Simulation summary

TASK on r2SCAN geometries gives In₂O₃:Br (Ia-3, 4.17% of O sites, [Br] = 1.9×10²¹ cm⁻³) (periodic dopants in charge state q = 0, undoped lattice parameters from r2SCAN, w/o SOC) (remark: not checked against measurements) a Fermi level above the conduction band edge of 1.594 eV.
LAK on r2SCAN geometries gives H-substituted rutile GeO₂ (P42/mnm) ([H] = 7.5×10²⁰ cm⁻³, 1.04% of O sites) (periodic dopants in charge state q = 0, undoped lattice parameters from r2SCAN, w/o SOC) (remark: not checked against measurements) a Fermi level above the conduction band edge (undoped host with as many electrons in rigid bands) of 0.874 eV and a density of states at the Fermi level (undoped host with as many electrons in rigid bands) of 1.6e+21 per eV per cm³.